First-principles data

formula & symmetry & theory & result & lab value \\
\hline
Ni$_{2}$MnCo$_{3}$Fe$_{2}$ & Pmmm, #47 & AM05 & density of states within about 0.4 eV of the Fermi level 1.172 states/eV per atom; spin polarisation near the Fermi level -12.52 %; largest spin moment on one atom 2.874 μB & - \\
alpha-germanium monotelluride & - & revPBE+SOC & calculated band gap 0.30 eV & optical gap 0.8 eV (crystalline, approximate absorption edge, probably Burstein-shifted above the true gap) \\